Calculated properties

formula & symmetry & theory & remark & Ta$_{2}$Cr$_{3}$Fe–Ta$_{2}$Mo$_{3}$Fe mixing energy (R$\bar{3}$m endmembers as reference) [meV per atom] \\
\hline
monoclinic CrFeMo$_{2}$Ta$_{2}$ & C2/m & r2SCAN meta-GGA & doubtful & 10.47 \\